Calculated properties

r²SCAN gives interstitial ruthenium diffusion in 3C-SiC (path: the lowest for long-range travel, charge +2) (remark: a rival form or path lies close; not checked against measurements) a migration barrier at a hydrostatic volumetric strain of -1.5% of 3.208 eV, a migration barrier at a hydrostatic volumetric strain of +1.5% of 3.086 eV, an activation energy for migration in the most favorable orientation, (001) biaxial strain of -2% of 3.138 eV, an activation energy for migration in the most favorable orientation, (001) biaxial strain of +2% of 2.902 eV, a migration energy at -1% strain under uniaxial stress along [110], most favorable orientation of 3.112 eV and a migration energy at +1% strain under uniaxial stress along [110], most favorable orientation of 3.072 eV.